First-principles data

| Compound | Space group | System | Method | Surface energy [J/m²] |
|---|---|---|---|---|
| Mn$_{3}$Pt$_{7}$ | C2/m, #12 | (001) face | r²SCAN | 2.08 |
| LaMg2P2 | P-3m1 | (10-12) surface | GGA-PBEsol | 0.82 |
| Zr5ZnSn3 | P63/mcm | (11-20) surface | r²SCAN | 1.67 |
| Nb$_{2}$CuSi$_{2}$ | P4/mbm, #127 | (100) face | r²SCAN | 1.78 |